crystal	functional	remark	result
scission of CH3CCH2* into CH3CCH* and H* on γ-TiAl(110) terminated by Al	harmonic transition-state theory on r²SCAN+rVV10//rev-vdW-DF2	the same calculation in rev-vdW-DF2 missed its lab check on barriers; the slab's lower magnetic state isn't used	log10 of the rate constant of the forward reaction in s⁻¹ at 200 °C 11.1; log10 of the rate constant of the forward reaction in s⁻¹ at 300 °C 11.5; log10 of the rate constant of the forward reaction in s⁻¹ at 400 °C 11.8; lg(k_rev/s⁻¹) at 300 °C, site-normalised, unit coverages 3.3
the reaction CH3C(C)C(C)CH2* + O* → CH2C(C)C(C)CH2* + OH* on Ru(0001)	harmonic transition-state theory on r²SCAN+rVV10//rev-vdW-DF2	the same calculation in rev-vdW-DF2 missed its lab check on barriers	log10 of the forward reaction rate per site in s⁻¹ at unit coverages and 200 °C -4.8; log10 of the forward reaction rate per site in s⁻¹ at unit coverages and 300 °C -1.7; log10 of the forward reaction rate per site in s⁻¹ at unit coverages and 400 °C 0.4; lg(k_rev/s⁻¹) at 300 °C, site-normalised, unit coverages 4.1